Calculated properties

LAK on r²SCAN geometries predicts that heavily B-doped Si$_{3}$Ge (P-4m2) with 1.04% substitution on the Si sublattice (3.8×10²⁰ cm⁻³) (ordered-alloy host, neutral dopant superlattice, 4 Si nearest neighbors, lattice fixed at the undoped r2SCAN value, -42m site, without SOC) (remark: not checked against measurements; another form is close in energy, and other methods may prefer it) has a VBM shift upon doping, with host-core alignment of 0.047 eV, a retained spectral weight at the valence band maximum (VBM) of 99 %, a projection of the VBM state onto B of 1.1 %, a ΔE$_{C}$ on doping (host-core aligned) of 0.018 eV, a Bloch character retained by the conduction band edge of 100 % and a projection of the CBM state onto B of 0.0 %. TASK on r²SCAN geometries predicts that BAs (F-43m) with Si replacing 1.56% of the B atoms (5.7×10²⁰ cm⁻³) (periodic charge-neutral doping, pristine r2SCAN lattice constants, SOC not included) (remark: not checked against measurements) has a VBM shift upon doping, with host-core alignment of -0.026 eV, a retained spectral weight at the valence band maximum (VBM) of 100 %, a projection of the VBM state onto Si of 0.5 %, a ΔE$_{C}$ on doping (host-core aligned) of -0.075 eV, a Bloch character retained by the conduction band edge of 99 % and a projection of the CBM state onto Si of 2.7 %. LAK on r²SCAN+rVV10 geometries gives HfS$_{2}$:N (space group P-3m1) with N substituting 1.04% of S, [N_S] = 3.1×10²⁰ cm⁻³ (bulk layered material, ordered neutral dopants, lattice constants fixed at pristine r2SCAN+rVV10 values, SOC neglected) (remark: not checked against measurements) a VBM shift upon doping, with host-core alignment of 0.013 eV, a retained spectral weight at the valence band maximum (VBM) of 97 %, a projection of the VBM state onto N of 0.2 %, a ΔE$_{C}$ on doping (host-core aligned) of 0.030 eV, a Bloch character retained by the conduction band edge of 95 % and a projection of the CBM state onto N of 0.0 %. r²SCAN gives AlSb (F-43m) with Mg replacing 1.56% of the Al atoms (2.7×10²⁰ cm⁻³) (ordered doping with neutral centers, lattice parameters constrained to undoped r2SCAN+rVV10 values, excluding spin-orbit coupling) (remark: not checked against measurements) a VBM shift upon doping, with host-core alignment of 0.044 eV, a retained spectral weight at the valence band maximum (VBM) of 95 %, a projection of the VBM state onto Mg of 0.3 %, a ΔE$_{C}$ on doping (host-core aligned) of 0.022 eV, a Bloch character retained by the conduction band edge of 99 % and a projection of the CBM state onto Mg of 0.1 %.